Computed values

formula & case & method & remark & ΔE$_{ZPE}$ for the activation barrier [eV] \\
\hline
a-SiO$_2$ (4.1 OH/nm²) & reaction O-H* + O-Ti(C5Me5)(OMe)2* → (O)2Ti(C5Me5)(OMe)* + MeOH (later ligand exchange; following O-H* + Ti(C5Me5)(OMe)3 → O-Ti(C5Me5)(OMe)2* + MeOH; the grafted Ti is bonded to one O of the surface), 1.45 nm² supercell & r²SCAN+rVV10 & one patch of a glass that a learned potential made & -0.03 \\